First-principles data

Hf-V-Fe compound Hf2VFe3 (R-3m), (10-11) surface plane, Hf-terminated, with Fe beneath and, on the other side, VFe2-terminated, with Hf beneath by DFT-r2SCAN → mean surface energy γ 2.57 J/m², mean direction-averaged surface stress (tensile positive) 1.3 N/m
copper magnesium indium sulfide Cu2MgIn2S5 (Cm), (20-1) surface plane, terminated by half a plane of Cu, with S and In beneath, from the bulk band edges by DFT-HSE06 → IP 4.54 eV
Ni2Sc2O7 (Fd-3m), (110) surface, ending in half a plane of O over half a plane of NiSc, half a plane of O and NiScO3 by r²SCAN+U → Δz of surface O (positive away from the slab center) -0.11 Å
cadmium beryllium sulfide CdBeS2 (Pna2_1), Cd on the S site, Wyck. 4a, frac. coords. 0.05 0.6 0.66 by r²SCAN with HSE06 band edges (remark: further charges may be stable) → zero-phonon line for hole capture in charge state +1 2.16 eV, lattice relaxation energy for hole capture by the +1 charge state 0.60 eV, avg. phonon energy (h⁺ capture at q = +1) 40 meV, classical barrier for nonradiative hole capture in charge state +1 1.01 eV, luminescence peak if a centre of charge +1 captures a hole radiatively 1.56 eV, emission FWHM at 300 K for hole capture in charge state +1 0.45 eV
monoclinic Ga2O3, complex formed by a Fe-on-Ga substitution and an Al-on-Ga substitution by DFT-HSE06 → E_bind for Al_Ga^0 + Fe_Ga^+ ⇌ (Al_Ga–Fe_Ga)^+ (positive if bound) 0.01 eV, E_bind for Al_Ga^0 + Fe_Ga^0 ⇌ (Al_Ga–Fe_Ga)^0 (positive if bound) 0.02 eV, E_bind for Al_Ga^0 + Fe_Ga^- ⇌ (Al_Ga–Fe_Ga)^- (positive if bound) 0.04 eV
C22H24La2O16 (P-1) by r²SCAN+rVV10 → monolayer thickness t (top to bottom atomic plane) 12.37 Å, center-to-center distance between adjacent layers in the bulk 9.30 Å, shortest interlayer contact 1.65 Å
MnFe4B2P(001) surface (I4/mcm), P-terminated, with 2 Fe beneath by DFT-r2SCAN → work function φ 5.08 eV
Na2PtH6 (Fm-3m), Na vacancy by r²SCAN with HSE06 band edges (remark: further charges may be stable) → number of unpaired electrons in the +1 charge state 0.00, number of unpaired electrons in the 0 charge state 1, number of unpaired electrons in the -1 charge state 0.00
Cd4Te3Se (R3m), Cd vacancy, site 3a at 0 0 0.49, in the growth that favours it most by r²SCAN+rVV10 with HSE06 band edges → formation energy (charge -2, Fermi level at VBM) 2.52 eV
Zr0.5Ti0.5C (Fm-3m), random-alloy phase by DFT-r2SCAN → mean atomic volume 11.7 Å^3/atom
La2GeI2 (R-3m), N-on-Ge substitution, Δμ at the growth limit of lowest defect ΔHf by r²SCAN+rVV10 with HSE06 band edges → formation energy (charge +1, Fermi level at VBM) 0.91 eV, formation energy (charge 0, Fermi level at VBM) 1.60 eV
wurtzite ZnO, Pd-on-Zn substitution by r²SCAN with HSE06 band edges → zero-phonon line for hole capture in charge state 0 1.45 eV, lattice relaxation energy for hole capture by the 0 charge state 0.66 eV, avg. phonon energy (h⁺ capture at q = 0) 38 meV, lower-bound Huang-Rhys factor for capture of a hole by the defect with charge 0 17.6, classical barrier for nonradiative hole capture in charge state 0 0.23 eV, luminescence peak if a centre of charge 0 captures a hole radiatively 0.78 eV
zinc-blende Si0.5Ge0.5, complex formed by a vacant Ge site and a C-on-Si substitution, atomically ordered alloy by DFT-HSE06 (remark: C_Si–v_Ge(-1) can rearrange into a lower defect; C_Si(0) can rearrange into a lower defect; v_Ge(-1) can rearrange into a lower defect) → E_bind for C_Si^0 + Vac_Ge^- ⇌ (C_Si–Vac_Ge)^- (positive if bound) 0.36 eV
Gd1.5La0.5O3 (Ia-3), random-alloy phase by DFT-r2SCAN → average magnitude of the local Gd spin moment (atomic spheres) 6.85 μ_B
indium oxide In2O3, interstitial H diffusion, bixbyite, charge state +1 by RPA+ on r²SCAN's orbitals (remark: this method missed its lab check) → migration energy for three-dimensional diffusion 0.89 eV
B-Ta2O5 (C2/c), Cu in an interstitial position by DD-RSH-CAM (remark: further charges may be stable) → zero-phonon line for hole capture in charge state +1 4.23 eV, lattice relaxation energy for hole capture by the +1 charge state 1.36 eV, avg. phonon energy (h⁺ capture at q = +1) 54 meV, classical barrier for nonradiative hole capture in charge state +1 1.51 eV, luminescence peak if a centre of charge +1 captures a hole radiatively 2.87 eV, emission FWHM at 300 K for hole capture in charge state +1 0.72 eV
ordered Cd0.5Zn0.5Te (P-4m2), native Cd interstitial by r²SCAN+rVV10 with HSE06 band edges (remark: further charges may be stable) → ε(2+/+) − Ev 1.11 eV, Ec − ε(2+/+) 0.71 eV, ε(+/0) − Ev 1.34 eV, Ec − ε(+/0) 0.48 eV
YNi4B (P6/mmm), (10-11) surface, ending in half a plane of Y over Ni by DFT-r2SCAN → surface energy σ 2.16 J/m²
β-BaP2O6(010) surface, O-terminated, with P and 2 O beneath by DFT-r2SCAN → theoretical band gap at the surface 5.32 eV
barium molybdenum oxide Ba3MoO6 (C2/m), (100) surface plane, terminated by 2 O, with BaMo beneath and, on the other side, O-terminated, with Ba beneath by DFT-r2SCAN → mean surface energy γ 0.58 J/m², mean direction-averaged surface stress (tensile positive) 0.5 N/m
ordered Hf0.5Zr0.5O2 (Pc), complex formed by a vacant Hf site and a W-on-Hf substitution, atomically ordered alloy by DFT-HSE06 (remark: the host may rearrange around W_Hf–v_Hf(+1); W_Hf–v_Hf can rearrange into a lower defect; a level of W_Hf–v_Hf may be missing) → metastable ε(+/0) − Ev 1.64 eV, metastable Ec − ε(+/0) 3.95 eV
quartz-type GeO2, Mg-on-Ge substitution by DFT-HSE06 (remark: the host may rearrange around Mg_Ge(+2); shallow levels aren't counted) → max. stable charge state 2 e
3R-MoS2 (R3m), H in an interstitial position by r²SCAN+rVV10 with HSE06 band edges → number of unpaired electrons in the +1 charge state 0.00, number of unpaired electrons in the 0 charge state 1, number of unpaired electrons in the -1 charge state 0.00
C12H14AgN3O3S (Pc) by DFT-HSE06 → theoretical bandgap in the monolayer limit 2.79 eV